Compound & System & Functional & Remark & Result \\
\hline
amorphous TiO2 with 4.1 OH per nm², carrying the product of O-H* + Ru(acac)3 → O-Ru(acac)2* + Hacac & reaction Ru(acac)2* + H2 → RuH(acac)* + Hacac, 1.46 nm² cell & rev-vdW-DF2//r2SCAN+rVV10 & not checked against measurements; one patch of a glass that a learned potential made; the precursor's own reaction is doubtful; the saddle covers only part of the step & Ea from the adsorbed state 1.51 eV; ETS relative to the separated reactants 1.42 eV \\
TiN (100), bare & reaction CCTBA → Co2(CO)5(C6H10)* + CO* (CCTBA = dicobalt hexacarbonyl tert-butylacetylene) at a full inhibitor layer of aniline (bound by aniline → C6H6N* + ½ H2; 4.5 per nm²), 1.78 nm² cell & optB88-vdW//r2SCAN+rVV10 & not checked against measurements; from a constrained structure, not a true saddle & ETS relative to the separated reactants 4.37 eV; Ea from the adsorbed state 5.18 eV; change in transition-state energy on inhibition, inhibited minus uninhibited, most favourable site on each surface 6.12 eV \\